Computed values

CCO* dissociation to C2* + O* at the (10$\bar{1}$5) surface of ruthenium; RPBE//rev-vdW-DF2 (remark: not checked against measurements); reaction energy relative to isolated adsorbed species, without coadsorbate interactions -0.85 eV
bare Mo(110), reaction [C2H5O]* + MoO2Cl2 → Cl* + [C2H5O]MoO2Cl* at a full inhibitor layer of ethanol (bound by EtOH → C2H5O* + ½ H2; 5.9 per nm²), 1.54 nm² cell; r2SCAN+rVV10 (remark: not checked against measurements; other bonds change too); reaction energy to the adsorbed products, relative to the separated reactants -3.50 eV